Computed values

a collision-limit estimate on PBE0-D3(BJ) run on the gas-phase reaction HfEt4 → HfEt3 + Et (remark: not checked against measurements) finished: upper bound on log10(k∞/s⁻¹) at 200 °C = -14.0, upper bound on log10(k∞/s⁻¹) at 300 °C = -8.2, upper bound on log10(k∞/s⁻¹) at 400 °C = -4.1
ωB97M-V//ωB97X-D3(BJ) run on gas-phase DEA reaction SnH2(NH2)2 + e⁻ → SnH(NH2)2⁻ + H (remark: not checked against measurements) finished: 0 K thermochemical limit for the reaction = 1.18 eV
DD-r2SCAN run on c-boron monoarsenide, hydrogen interstitial (H_i), in its lowest form at each charge (remark: not checked against measurements) finished: (0/-) level relative to the valence band maximum = 1.02 eV, pressure coefficient of ε(0/-1) − E_V = -13 meV/GPa, pressure derivative of the (0/-1) level depth below the conduction-band minimum = 6 meV/GPa
harmonic transition-state theory on r2SCAN+rVV10//rev-vdW-DF2 run on surface step CHCCH* + O* → CHCC* + OH* on the (111) face of molybdenum (remark: the same calculation in rev-vdW-DF2 missed its lab check on barriers) finished: log10 of the forward rate constant in site⁻¹ s⁻¹ at 200 °C and unit coverages = 1.1, log10 of the forward rate constant in site⁻¹ s⁻¹ at 300 °C and unit coverages = 3.2, log10 of the forward rate constant in site⁻¹ s⁻¹ at 400 °C and unit coverages = 4.7, log10(k_rev/s⁻¹) at 300 °C, per site at unit coverages = 4.6
PBE0-D3(BJ)//ωB97X-D3(BJ) run on gas-phase dissociation TaEtCl2 → TaCl2 + C2H5 (remark: not checked against measurements; a ground state's spin is unsure) finished: BDE(0 K) = 2.82 eV
transition-state theory on rev-vdW-DF2//r2SCAN+rVV10 run on W (110), bare, (cyclopentadienyl)tris(dimethylamido)hafnium adsorbed on a full inhibitor layer of acetylacetone (enol) (bound by Hacac → C5H7O2* + ½ H2; 2.7 per nm²), 1.48 nm² cell, gas at 10 Pa (remark: not checked against measurements; with estimated vibrations) finished: log10(equilibrium coverage) of the molecularly adsorbed species at 250 °C, as a fraction of sites and with reactions neglected = -9.5
B2GP-PLYP-D3(BJ)//ωB97X-D3(BJ) run on the gas-phase dissociative ionization e⁻ + Cu(nacnac)(CO) → Cu(nacnac) + CO⁺ + 2 e⁻, nacnac: N,N'-dimethyl-2,4-pentanediiminato (remark: not checked against measurements) finished: 0 K thermochemical limit for the reaction = 15.58 eV
r2SCAN meta-GGA run on amorphous In-Ga-Zn oxide (In:Ga:Zn = 1:3:6), In atom (bonded to 5 O and 1 H; to 6 O without the defect; 1.84 Å from the defect) at interstitial H (charge -1; as H on metal; nearest metals Zn at 1.7 Å, In at 1.8 Å, In at 2.7 Å, Zn at 3.3 Å and In at 3.4 Å) (remark: not checked against measurements; a learned potential made the glass; usually not the lowest form at this charge; without the cell's charged background, about 0.2 eV higher per unit of positive charge; with the core hole its sign may differ) finished: In 1s BE shift (initial state only) vs. mean In BE of the defect-free film = 0.01 eV, initial-state chemical shift of the In 1s XPS binding energy from the same atom's defect-free value = -0.44 eV
scalar-relativistic r2SCAN run on an isolated pair of neutral C and Au atoms, lowest electronic state found, relative to the separate atoms (remark: not checked against measurements) finished: interaction potential at an internuclear distance of 0.5 Å = 746.7 eV, interaction potential at an internuclear distance of 0.6 Å = 418.7 eV, interaction potential at an internuclear distance of 0.7 Å = 236.9 eV, interaction potential at an internuclear distance of 0.8 Å = 135.4 eV, interaction potential at an internuclear distance of 0.9 Å = 78.34 eV, interaction potential at an internuclear distance of 1 Å = 45.33 eV
ωB97M-V without VV10//ωB97X-D3(BJ) run on gaseous W(CO)4(N2), name: tetracarbonyl(dinitrogen)tungsten finished: molecular dipole moment = 3.95 D
CCSD(T)//ωB97X-D3(BJ) run on dissociative electron ionisation of an isolated NiF3 molecule giving neutral NiF2, F⁺ and 2 outgoing electrons (remark: not checked against measurements) finished: 0 K thermochemical limit for the reaction = 19.08 eV
r2SCAN meta-GGA run on a-InGaZnO4 model prepared by cooling at 270 K/ps, Ga atom (bonded to 4 O; 3.73 Å from the defect) at an O vacancy (charge +2; the missing O was bonded to 1 Ga and 2 Zn; nearest metals Ga at 2.0 Å, Ga at 3.0 Å, Zn at 3.0 Å, Zn at 3.0 Å and Ga at 3.1 Å) (remark: such values missed their lab check; a learned potential made the glass; includes a lasting rearrangement of the glass) finished: quadrupole interaction constant C_Q of the ⁷¹Ga nucleus = -9.8 MHz, asymmetry parameter of the nuclear quadrupole interaction = 0.88
ωB97X-D3(BJ) run on gaseous TiOI2, name: diiodooxotitanium finished: vibrational wavenumber in the harmonic approximation (mode 1 out of 6, lowest first) = 44 cm^-1, vibrational wavenumber in the harmonic approximation (mode 2 out of 6, lowest first) = 61 cm^-1, vibrational wavenumber in the harmonic approximation (mode 3 out of 6, lowest first) = 175 cm^-1, vibrational wavenumber in the harmonic approximation (mode 4 out of 6, lowest first) = 225 cm^-1, vibrational wavenumber in the harmonic approximation (mode 5 out of 6, lowest first) = 402 cm^-1, vibrational wavenumber in the harmonic approximation (mode 6 out of 6, lowest first) = 1139 cm^-1
DFT (PBEsol) run on hydroxylated tetragonal SrTiO3(001), SrO-ended, with 3.3 OH that bridge two Sr and 3.3 lattice OH per nm², band of the bend of OH bonded to two Sr and Ti (the lower in wavenumber of 2 such; 4 modes per cell), 1.2 nm² cell (remark: such values missed their lab check in r2SCAN+rVV10; the real surface's full reconstruction is left out) finished: intensity-weighted mean harmonic frequency = 1111 cm^-1
r2SCAN meta-GGA run on ordered Hf0.5Zr0.5O2 in Pc, No. 7, platinum incorporated on the hafnium sublattice (PtHf), an ordered alloy, in its lowest form at each charge (remark: not checked against measurements) finished: (+/0) level relative to the valence band maximum = 0.48 eV, pressure coefficient of ε(+1/0) − E_V = -3 meV/GPa, pressure derivative of the (+1/0) level depth below the conduction-band minimum = 16 meV/GPa
r2SCAN+rVV10 on rescaled r2SCAN geometries run on vanadium(III) nitride in P-6m2, No. 187, H trapped at a vacancy of N, H next to 6 V and 8 N (remark: not checked against measurements) finished: binding energy of interstitial hydrogen to the vacancy excluding ZPE (positive for attraction) = 0.98 eV, trapping energy of interstitial hydrogen at the vacancy (positive if trapping is favourable, including r2SCAN zero-point energy) = 1.11 eV
RPBE//rev-vdW-DF2 run on breakup of surface-bound CH3 into an adsorbed CH2 fragment and one hydrogen adatom on the scandium/silicon-terminated (010) face of ScSi (c the shortest axis, b the longest) (remark: not checked against measurements; the program warned about an electronic state) finished: reaction energy with each species adsorbed separately = 0.77 eV
rev-vdW-DF2 run on solid Ga3(NMe2)3H6, molecular crystal, space group P21/c, 4 formula units per primitive cell finished: ⟨Ga–N⟩ = 2.018 Å, nearest H–H distance between neighbouring molecules = 2.25 Å, shortest non-bonded C...H distance between molecules = 2.99 Å, nearest C–C distance between neighbouring molecules = 3.78 Å, nearest Ga–Ga distance between neighbouring molecules = 4.27 Å
transition-state theory on optB88-vdW//r2SCAN+rVV10 (no better than guessing on published processes) run on a-MoO3 (4.1 OH/nm², model of Mo native oxide) vs. a-SiO2 (4.1 OH/nm²), initial uptake of bis(2,4-dimethylpentadienyl)ruthenium with no inhibitor, precursor at 10 Pa (remark: r2SCAN+rVV10 missed its lab check on sticking probabilities; first steps on ideal surfaces, not a film's selectivity; one patch of a glass that a learned potential made; the limits are for a further step that takes 1 s or no time; the slab has a lower form; this approach missed its lab check on selectivity; uptake on SiO2 is rough; uptake on oxidised Mo is rough) finished: lower limit of log10(uptake rate on oxidized Mo / uptake rate on SiO2) at 150 °C = -6.2, log10(r_ox-Mo/r_SiO2) upper bound (150 °C) = 6.0
HSE06 on r2SCAN geometries run on amorphous InGaZnO_x (In/Ga/Zn molar ratio 5/1/3), O atom (bonded to 1 In and 2 Ga; 2.98 Å from the defect) at an O vacancy holding one H (charge +1; as H on metal; the missing O was bonded to 2 In, 1 Ga and 1 Zn; nearest metals In at 2.0 Å, In at 2.2 Å, Zn at 2.5 Å, Ga at 2.8 Å and Zn at 3.6 Å) (remark: such values missed their lab check; a learned potential made the glass; the structure isn't a minimum in HSE06) finished: ¹⁷O quadrupole coupling C_Q (eQV_zz/h) = 5.31 MHz
RPBE run on 5-atom Ta cluster on bare θ-TaN(0001), ending in Ta, unreacted with the surface (remark: the same calculation in r2SCAN+rVV10 missed its lab check) finished: energy of the heaped or upright form less the flat-lying form = 1.13 eV
HSE06 hybrid DFT run on rhombohedral barium metatitanate, lanthanum incorporated on the titanium sublattice (LaTi) (remark: not checked against measurements) finished: PL FWHM (300 K, electron capture, initial charge 0) = 0.70 eV
r2SCAN+rVV10 run on amorphous HfO2 with 6.7 OH per 100 Å² of surface, reaction AcOH → OAc* + H* (by O-H scission; AcOH = acetic acid), 1.19 nm² cell (remark: not checked against measurements; one patch of a glass that a learned potential made; other bonds change too) finished: ΔE, separated reactants → adsorbed products = -1.57 eV
HSE06 hybrid DFT run on O vacancy in amorphous HfO2 stack with TiN(001) electrodes and 5.2 extra O per nm², 9.7 Å from the electrode's outer plane at interface 1, in the amorphous HfO2, at a site bonded to 4 Hf, 8.6×10¹³ per cm² (remark: one site in one model; only metastable here) finished: stable charge state for E_F at the electrode Fermi level = 2 e, defect-to-electrode electron transfer (Bader charge analysis) = 0.73, d_min(Hf–Hf) across the vacancy = 3.37 Å